{"formula": "H interstitial in amorphous In-Ga-Zn-O (In:Ga:Zn = 2:1:2)", "xc": "r2SCAN", "remark": "a learned potential made the glass; the activation energy is too high, to judge by measurements", "sample-to-sample standard deviation of the long-range migration barrier out of the deepest site, charge state +1 [eV]": 0.16}